When the reaction Hf(OtBu)4 → C16H35HfO4* + H* (by C-H scission; Hf(OtBu)4 = tetrakis(tert-butoxo)hafnium) at a full inhibitor layer of butylphosphonic acid (bound by BuPO3H2 → PC4H10O3* + ½ H2; 5.4 per nm²), less one molecule per cell, on Cu (111), bare (1.48 nm² cell) is calculated with rev-vdW-DF2//r2SCAN+rVV10 (remark: not checked against measurements; a surface atom is drawn up, over an unknown barrier; from a constrained structure, not a true saddle; the inhibitors move aside, over an unknown barrier; the reference layer relaxed to a lower form), the ΔETS (vs. separated reactants) is 2.93 eV, the reaction barrier from the adsorbed state is 3.59 eV and the change in transition-state energy due to the inhibitor (inhibited − uninhibited, most favorable site on each) is 2.46 eV.